First-principles data

rev-vdW-DF2 run on (CH3)2NNH2(ads) on Mo(110) with an initial EtCp coverage of 2.3 per nm², 1.75 nm² cell (remark: this method missed its lab check on clean surfaces) finished: adsorption energy (negative values indicate binding) = -0.87 eV
r2SCAN on HSE06 geometries run on α-Al2O3 (space group R-3c), Cl on O's site next to Si on Al's site, charge -1, spin 1/2, about C1 symmetry, nucleus: Si with 3 O at 1.84 to 2.03 Å, part of the defect and with the most spin finished: Voronoi atomic spin population ρ = 0.550 electrons
HSE06-D3(BJ) run on adsorbate-free AlN(10-10), band of the antisymmetric N-C stretch of CH3 bonded to N (mixed with the rock of CH3 bonded to N; the 3rd highest in wavenumber of 3 such; 2 modes per cell) at the reacting site after the step Hf(NMe2)4 → Hf(NMe2)3* + NMe2*, 0.9 nm² cell (remark: the product may have lower forms) finished: average length of the stretching bonds = 1.464 Å
r2SCAN+rVV10 run on β-Si3N4(0001) with 6.0 NH2 and 6.0 NH per nm², band of the rock of NH2 bonded to N (mixed with the bend of NH bonded to Mo and N; wag of NH2 bonded to two Si; one mode per cell) at the reacting site after the step N-MoF5* + N2H4 → N-MoF4(NHNH2)* + HF (earlier: MoF6 binds at N-H and loses F as HF; one surface proton had also moved), 1.5 nm² cell (remark: not checked against measurements; the product may have lower forms) finished: out-of-plane IR intensity per cell = 27 km/mol
harmonic transition-state theory on r2SCAN+rVV10//rev-vdW-DF2 run on reaction AlH(CH3)2* → AlH(CH3)* + CH3* on Al-terminated Al3Ti(110) precovered with 3.6 N(CH3)2 per nm², 1.4 nm² cell (remark: the same calculation in rev-vdW-DF2 missed its lab check on clean surfaces' barriers; the layer rearranges into a higher form than its reference, and a lower one may exist; an adsorbed state may be short-lived; it may split as it lands; the saddle has no imaginary mode on a rigid slab) finished: decadic logarithm of the forward rate coefficient in s⁻¹ at 200 °C = 12.4, decadic logarithm of the forward rate coefficient in s⁻¹ at 300 °C = 12.3, decadic logarithm of the forward rate coefficient in s⁻¹ at 400 °C = 12.3
RPBE//rev-vdW-DF2 run on reaction Ru(cymene)(tmm)* + O* → Ru(tmm)* + cyclo[C(CH(CH3)2)CH(O)CHC(CH3)CHCH]* on Ru(0001) precovered with 7.5 O per nm², 1.59 nm² cell, cymene: p-cymene, tmm: trimethylenemethane (remark: the clean surface's value is doubtful; only an estimate, as no saddle converged; the clean surface's cell may differ in width; it binds differently on the clean surface) finished: change in apparent activation energy relative to the clean surface, both measured from the gas phase = 1.97 eV
PBEsol run on cluster of 4 Nb atoms on the clean β-Mo2N(001) surface, lowest form found, unreacted with the surface (remark: the same calculation in r2SCAN+rVV10 missed its lab check; the program warned about an electronic state) finished: cohesive energy per atom of the adsorbed cluster, including its bonding to the surface, vs. free atoms (positive = bound) = 6.80 eV
r2SCAN-D4/SMD//B3LYP-D4 with 12 explicit outer waters run on complexation reaction [Ag(CH2N5)(H2O)] + CH2N5⁻ → [Ag(CH2N5)2]⁻ + H2O in water, ligand, in any protonation state: 5-aminotetrazolate (remark: the same calculation in ωB97M-V/SMD missed its lab check; the method's mean absolute error on like measurements is 2.9 log units) finished: log₁₀ K_bind (25 °C) = 5.3